DFT-r2SCAN predicts that InHf2ZrS6(0001) in R-3, no. 148 (remark: on (0001), next to Hf, S and Zr) has a barrier to splitting gaseous H2 in r2SCAN of 2.56 eV and a transition-state energy for splitting H2 in r2SCAN of 2.56 eV. DFT-r2SCAN predicts that SrRuGe3(100) in I4mm, no. 107 (remark: on (100), with the saddle 0.73 eV below the gas) has a barrier to splitting gaseous H2 in r2SCAN of 0 eV. DFT-r2SCAN gives Hf4TlC2Bi3(0001) in R-3m, no. 166 (remark: on (0001), next to Bi) a barrier to splitting gaseous H2 in r2SCAN of 3.04 eV, a transition-state energy for splitting H2 in r2SCAN of 3.04 eV and an energy of H2's fragments side by side in r2SCAN of 2.95 eV. DFT-r2SCAN gives CsTa9W4GaBi4(001) in P2/m, no. 10 (remark: on the second side of (001), next to Bi and Cs) a barrier to splitting gaseous H2 in r2SCAN of 1.52 eV, an energy of H2's fragments side by side in r2SCAN of 0.73 eV and a transition-state energy for splitting H2 in r2SCAN of 1.52 eV.